Nb9Ir (C2/m) by r2SCAN => DOS within ~0.2 eV of EF 0.896 states/eV per atom
Te (Pm-3m), at p = 3 GPa by r2SCAN => DOS within ~0.2 eV of EF 0.509 states/eV per atom, Fermi velocity averaged over the Fermi surface 16.87 10⁵ m/s